DFT results

| compound | symmetry | case | method | ΔH_f [eV/atom] |
|---|---|---|---|---|
| 2H-YCuO2 | P6_3/mmc, No. 194 | - | r2SCAN+U+rVV10 | -2.66 |
| CaIrSn2 | Cmcm, No. 63 | - | r2SCAN | -0.63 |
| Li2TiWO6 | R3, No. 146 | non-spin-polarized | r2SCAN+U | -2.64 |
| V3In2C | P4132 | - | r2SCAN | -0.03 |